According to r2SCAN-D4/SMD//B3LYP-D4, the aqueous cleavage of the Si-O bond of Si(OH)3-OSiH3 (a cluster model of SiO2) by two HF (3 further explicit waters, etchant at 1 mol/L, its parts already together, associative path) (remark: this method missed its lab check) has a Gibbs energy barrier at 25 °C (largest rise from the reactants or any minimum reached first) of 51.8 kJ/mol and a log10 of the Eyring rate per bond in s⁻¹ (25 °C, 1 mol/L of preassociated etchant) of 3.7.
At the ωB97M-V/C-PCM//B3LYP-D4 level, the aqueous cleavage of the Si-O bond of Si(OH)3-OAl(OH)3⁻ (a cluster model of a silicate of Al) by water (3 additional explicit water molecules, pure water, associative pathway, not the lowest one found) (remark: this method missed its lab check; the metal has fewer neighbors than in many solids, so may react far more easily than its film; the metal may hold too few waters; forms with a further bridge, which can be much lower, were left out) shows a Gibbs energy barrier at 25 °C (largest rise from the reactants or any minimum reached first) of 119.3 kJ/mol.